Compound  System  Theory  Remark  Ground-state intrinsic atomic orbital charge q_IAO of F [e]
amorphous HfO2 film on amorphous SiO2  added F atom (bonded to 2 Hf at 2.12 to 2.18 Å with an angle of 109°; 1.0 Å into the amorphous HfO2 from the interface) at an O vacancy with added 2 F (charge 0; 0.5 Å into the amorphous HfO2 from the interface) in a stack  HSE06  one small model of the interface; includes a wider rearrangement of the stack  -0.51